compound, space group, system, functional, result
trigonal ordered In0.75Ga0.25Te, P3m1, -, PBE+D3(BJ), volume 34 Å³/atom
orthorhombic ordered SnZr0.5Ti0.5O3, Pmm2, "uniaxial ε_[010] = +3%, ε⊥ = 0", GGA-PBEsol, "energy relative to the unstrained cell 6.876 meV/atom; uniaxial stress, positive in tension 5.681 GPa"
hexagonal MgMn6Sn6, P6/mmm, -, optB88-vdW, net magnetic moment 1.0 μB/atom
YSc2N3, Cmcm, "-2.25% uniaxial strain along [010], other dimensions held", GGA-PBE, mean electron effective mass 0.36 m_e